theta-Al$_2$O$_3$ [C2/m, #12], uniaxial strain ε = +1.2% along [001] by DFT-PBEsol => energy relative to the unstrained cell 1.083 meV/atom, uniaxial stress, positive in tension 3.236 GPa